MgAl2Te4 [Pna2_1, orthorhombic] by r2SCAN+rVV10 -> net magnetic moment μ 0.00 μ_B/atom
Cs2AgBiSe3 [P2_13, cubic] by r2SCAN+rVV10 -> formation energy -0.82 eV atom⁻¹
ZrTi2O6 [Pnma, orthorhombic] by r²SCAN -> formation energy -3.46 eV atom⁻¹
Th2Fe2I [P6_3/mmc, hexagonal] by r²SCAN -> modulus of rigidity 25 GPa, Young's modulus (Y) 66 GPa
In2GaN3(130) surface [Cm, monoclinic] by r²SCAN (remark: may be polar) -> surface energy σ 1.85 J/m²
Zn2Ge3Ta2O13(011) surface [P-1, triclinic] by r²SCAN (remark: perhaps lowered by a distortion) -> surface energy σ 0.96 J/m²
Ti8CN2 [C2/m], (010) surface by r²SCAN -> work function 3.20 eV
CdIn2GeP4 [Pmn21], (110) surface by the study of adsorption in HSE06 (starting from r2SCAN+rVV10's structures) -> ΔE_H* (HSE06) 0.40 eV